Calculated properties

r2SCAN gives GaCr3S5 (P1) a dNN(Cr–S) of 2.33 angstrom and a dNN(Ga–S) of 2.57 angstrom.
r2SCAN gives LaHfAuAs3 (P2_1/m) an unscreened plasma energy of the conduction electrons of 2.69 eV, a smallest principal value of unscreened ħω_p of 2.10 eV, a lowest plasmon energy ħω_pl of 15.90 eV, a solar absorptance of an opaque sample of 56 %, a visible transmittance T_vis at a film thickness of 10 nm of 26 % and a width of the photon-energy range with hyperbolic dispersion of 0.00 eV.
r2SCAN gives Y6RhSe5 (C2/m) a D(EF) of 0.57 per eV per atom.
r2SCAN predicts that Ti(TeO3)2 (P21/c) has an elastic stiffness C46 of 19.0 GPa.